With PBE0@PBE, we obtain for a MgZnO<sub>2</sub>(11-20) slab [#156] (t<sub>film</sub> = 9.9 Å) an ionization potential (IP) of 7.66 eV. With PBEsol, we obtain for Se substituting for As in Ga3AsSb2 [I-4m2] (11.1% Se) a computed HOMO-LUMO energy gap ΔE<sub>HL</sub> of 0.000 eV. Calculations on InGaAlAs<sub>3</sub> [#1] with PBE yield an a-axis lattice constant of 4.165 Å, a b-axis length of 7.220 Å and a cell parameter along the c axis of 11.01 Å. With LDA, we obtain for an InGaPAs(11-20) slab [#160] (t<sub>film</sub> = 8.3 Å) an ionization potential (IP) of 5.26 eV. With PET-OMAD-S (machine-learned potential), we obtain for Ag4Br3Cl [Pm-3m] an elastic-constant Debye temperature T<sub>D</sub> of 141.7 K. With PBE, we obtain for a PdAu(100) slab [#129] (t<sub>film</sub> = 4.3 Å) an average nearest-neighbor distance of 2.745 Å, a distance between the top and bottom atomic planes of the slab of 2.900 Å and a shortest interatomic distance of 2.620 Å. Calculations on a Si<sub>2</sub>CGe(100) slab [#31] (t<sub>film</sub> = 10.2 Å) with PW91 yield an ionization potential (IP) of 4.90 eV. With PBEsol0, we obtain for In substituting for Sn (In<sub>Sn</sub>) in 1T-tin(IV) selenide (1/9 substitution) a largest atomic spin magnetic moment of 0.063 Bohr magnetons.